orthorhombic CsPrZnTe<sub>3</sub> (cesium praseodymium zinc telluride) [Cmcm] was studied in r2SCAN+rVV10, where its D<sub>calc</sub> equals 5.31 g/cm³ and its signed distance to the hull of all other phases (positive above) equals -2 meV per atom. As measured, it has a density of 5.379 g/cm³ (orthorhombic, 153 K, calculated from X-ray cell).

tetragonal intermetallic Ca<sub>2</sub>Bi [I4/mmm] was studied in DFT (r2SCAN), where its D<sub>calc</sub> equals 4.84 g/cm³, its signed distance to the hull of all other phases (positive above) equals -6 meV per atom and its cohesive energy E<sub>c</sub> equals 3.09 eV per atom.

trigonal LaF<sub>3</sub> was studied in DFT (r2SCAN), where its D<sub>calc</sub> equals 5.94 g/cm³ and its cohesive energy E<sub>c</sub> equals 6.15 eV per atom. Experimentally, it has a density of 5.94 g/cm³ (hexagonal) and a cohesive energy of 6.13 eV per atom (heats of formation).

Within r2SCAN+rVV10, monoclinic Hg<sub>24</sub>Cd<sub>7</sub>CrSe<sub>32</sub> (mercury cadmium chromium selenide) [Cm] is found to have a D<sub>calc</sub> of 7.40 g/cm³, a signed distance to the hull of all other phases (positive above) of 44 meV per atom, a cohesive energy E<sub>c</sub> of 2.17 eV per atom and a Fermi-level density of states of 0.02 per eV per atom.

Within DFT (r2SCAN), La<sub>2</sub>Ti<sub>2</sub>O<sub>7</sub> pyrochlore is found to have a D<sub>calc</sub> of 5.69 g/cm³, a signed distance to the hull of all other phases (positive above) of 62 meV per atom and a cohesive energy E<sub>c</sub> of 6.95 eV per atom. When La2Ti2O7 (P21) is measured, the density is 5.6 g/cm³.

Within r2SCAN+rVV10, rhombohedral CaSnF<sub>6</sub> (calcium tin fluoride) [R-3] is found to have a D<sub>calc</sub> of 3.78 g/cm³, a signed distance to the hull of all other phases (positive above) of -71 meV per atom and a cohesive energy E<sub>c</sub> of 4.73 eV per atom.

orthorhombic ScTe<sub>5</sub> (scandium telluride) [Cmcm] was studied in r2SCAN+rVV10, where its D<sub>calc</sub> equals 5.63 g/cm³, its signed distance to the hull of all other phases (positive above) equals 60 meV per atom, its cohesive energy E<sub>c</sub> equals 3.33 eV per atom and its Fermi-level density of states equals 0.26 per eV per atom.

Within DFT (r2SCAN), tetragonal Ni<sub>7</sub>ZnP<sub>2</sub> (nickel zinc phosphide) [I4/mmm] is found to have a D<sub>calc</sub> of 7.85 g/cm³, a signed distance to the hull of all other phases (positive above) of 21 meV per atom, a cohesive energy E<sub>c</sub> of 4.47 eV per atom and a Fermi-level density of states of 0.50 per eV per atom.

Within r2SCAN+rVV10, Zn2BeO3 [Imm2] is found to have a D<sub>calc</sub> of 5.29 g/cm³, a signed distance to the hull of all other phases (positive above) of 60 meV per atom and a cohesive energy E<sub>c</sub> of 4.69 eV per atom.

Within DFT (r2SCAN), tetragonal intermetallic Ti<sub>2</sub>NbTl [P4/mmm] is found to have a D<sub>calc</sub> of 8.81 g/cm³, a signed distance to the hull of all other phases (positive above) of -12 meV per atom, a cohesive energy E<sub>c</sub> of 4.53 eV per atom and a Fermi-level density of states of 0.91 per eV per atom.

Within DFT (r2SCAN), monoclinic NaTa<sub>3</sub>O<sub>8</sub> (sodium tantalum oxide) [P2<sub>1</sub>/m] is found to have a D<sub>calc</sub> of 6.18 g/cm³, a signed distance to the hull of all other phases (positive above) of 164 meV per atom and a cohesive energy E<sub>c</sub> of 6.83 eV per atom.

Within r2SCAN+rVV10, B20 RuGe [P2<sub>1</sub>3] is found to have a D<sub>calc</sub> of 10.19 g/cm³, a signed distance to the hull of all other phases (positive above) of 3 meV per atom and a cohesive energy E<sub>c</sub> of 5.66 eV per atom.

hexagonal AlS (aluminum sulfide) [P6<sub>3</sub>/mmc] was studied in optB86b-vdW, where its D<sub>calc</sub> equals 2.24 g/cm³ and its signed distance to the hull of all other phases (positive above) equals 28 meV per atom.

TaRhSn [F-43m] was studied in r2SCAN+rVV10, where its D<sub>calc</sub> equals 11.57 g/cm³, its signed distance to the hull of all other phases (positive above) equals -96 meV per atom and its cohesive energy E<sub>c</sub> equals 6.40 eV per atom.

Within r2SCAN+rVV10, cubic Cd<sub>24</sub>Be<sub>7</sub>SnSe<sub>32</sub> (cadmium beryllium tin selenide) [P-43m] is found to have a D<sub>calc</sub> of 5.46 g/cm³, a signed distance to the hull of all other phases (positive above) of 50 meV per atom and a cohesive energy E<sub>c</sub> of 3.04 eV per atom.

Within DFT (r2SCAN), Mg3Nb2O8 [C2/c] is found to have a D<sub>calc</sub> of 4.48 g/cm³, a signed distance to the hull of all other phases (positive above) of 6 meV per atom and a cohesive energy E<sub>c</sub> of 6.12 eV per atom.

rhombohedral MgZrO<sub>3</sub> (magnesium zirconium oxide) [R3c] was studied in DFT (r2SCAN), where its D<sub>calc</sub> equals 4.73 g/cm³, its signed distance to the hull of all other phases (positive above) equals 48 meV per atom and its cohesive energy E<sub>c</sub> equals 6.57 eV per atom.

monoclinic Cu<sub>3</sub>PSe<sub>3</sub>S [Cm] was studied in DFT (r2SCAN), where its D<sub>calc</sub> equals 5.21 g/cm³, its signed distance to the hull of all other phases (positive above) equals 11 meV per atom and its cohesive energy E<sub>c</sub> equals 3.44 eV per atom.

Within DFT (r2SCAN), YNiSn [Pnma] is found to have a D<sub>calc</sub> of 7.27 g/cm³, a signed distance to the hull of all other phases (positive above) of -40 meV per atom, a cohesive energy E<sub>c</sub> of 4.70 eV per atom and a Fermi-level density of states of 0.52 per eV per atom.

TiSnO4 [Cmmm] was studied in r2SCAN+rVV10, where its D<sub>calc</sub> equals 5.70 g/cm³, its signed distance to the hull of all other phases (positive above) equals 23 meV per atom and its cohesive energy E<sub>c</sub> equals 5.91 eV per atom.

monoclinic Cs<sub>3</sub>In<sub>2</sub>I<sub>7</sub> (cesium indium iodide) [C2/m] was studied in r2SCAN+rVV10, where its D<sub>calc</sub> equals 4.16 g/cm³, its signed distance to the hull of all other phases (positive above) equals 69 meV per atom and its cohesive energy E<sub>c</sub> equals 2.61 eV per atom.

Within r2SCAN+rVV10, orthorhombic Sc<sub>2</sub>AlSi (scandium aluminum silicide) [Amm2] is found to have a D<sub>calc</sub> of 3.09 g/cm³, a signed distance to the hull of all other phases (positive above) of 59 meV per atom, a cohesive energy E<sub>c</sub> of 4.91 eV per atom and a Fermi-level density of states of 0.58 per eV per atom.

Within r2SCAN+rVV10, Ba2PtCu [R3m] is found to have a D<sub>calc</sub> of 6.17 g/cm³, a signed distance to the hull of all other phases (positive above) of 51 meV per atom, a cohesive energy E<sub>c</sub> of 4.13 eV per atom and a Fermi-level density of states of 0.98 per eV per atom.

Within r2SCAN+rVV10, monoclinic SnTe<sub>3</sub> (tin telluride) [P2<sub>1</sub>/m] is found to have a D<sub>calc</sub> of 6.21 g/cm³, a signed distance to the hull of all other phases (positive above) of 68 meV per atom, a cohesive energy E<sub>c</sub> of 2.82 eV per atom and a Fermi-level density of states of 0.12 per eV per atom.

Within r2SCAN+D4, stibioclaudetite (SbAsO<sub>3</sub>) is found to have a D<sub>calc</sub> of 5.05 g/cm³ and a signed distance to the hull of all other phases (positive above) of -18 meV per atom.

double perovskite Ca<sub>2</sub>FeTaO<sub>6</sub> was studied in r2SCAN+U, where its D<sub>calc</sub> equals 5.86 g/cm³ and its signed distance to the hull of all other phases (positive above) equals -22 meV per atom.

rhombohedral LiGdS<sub>2</sub> (lithium gadolinium sulfide) [R-3m] was studied in DFT (r2SCAN), where its D<sub>calc</sub> equals 4.53 g/cm³, its signed distance to the hull of all other phases (positive above) equals -34 meV per atom and its cohesive energy E<sub>c</sub> equals 4.94 eV per atom.

Within DFT (r2SCAN), monoclinic SrTi(PO<sub>4</sub>)<sub>2</sub> [C2/c] is found to have a D<sub>calc</sub> of 3.47 g/cm³, a signed distance to the hull of all other phases (positive above) of -11 meV per atom and a cohesive energy E<sub>c</sub> of 5.94 eV per atom. When SrTi(PO4)2 (C2/c) is measured, the density is 3.492 g/cm³ (single crystal, 298 K, X-ray density, single-crystal X-ray diffraction).

α-GeSe [Pnma] was studied in r2SCAN+D4, where its D<sub>calc</sub> equals 5.25 g/cm³ and its signed distance to the hull of all other phases (positive above) equals 18 meV per atom. Measurements on GeSe (Pnma) find a density of 5.6 g/cm³.

Within DFT (r2SCAN), triclinic NiAl<sub>7</sub>Ru<sub>8</sub>O<sub>32</sub> (nickel aluminum ruthenium oxide) [P-1] is found to have a D<sub>calc</sub> of 5.53 g/cm³, a signed distance to the hull of all other phases (positive above) of 17 meV per atom and a cohesive energy E<sub>c</sub> of 5.43 eV per atom.

Within hybrid DFT (HSE06), monoclinic Sr<sub>7</sub>CdTi<sub>6</sub>Ir<sub>2</sub>O<sub>24</sub> [P2] is found to have a D<sub>calc</sub> of 6.28 g/cm³ and a signed distance to the hull of all other phases (positive above) of 27 meV per atom.

orthorhombic intermetallic Ta<sub>8</sub>Sn [Immm] was studied in DFT (r2SCAN), where its D<sub>calc</sub> equals 15.67 g/cm³, its signed distance to the hull of all other phases (positive above) equals 58 meV per atom, its cohesive energy E<sub>c</sub> equals 7.45 eV per atom and its Fermi-level density of states equals 0.89 per eV per atom.